MnS2 [P-3m1], +1.2% (0001) biaxial strain
functional: HSE
D(E) averaged from about 0.2 eV below to about 0.2 eV above E_F: 0.103 states/eV per atom
spin polarization P close to the Fermi level: 99.60 %
maximum site-projected spin moment: 3.458 μ_B
expt.: unstrained MnS2 (Pa-3): ordered moment = 5 μB (for Mn, 4.2 K)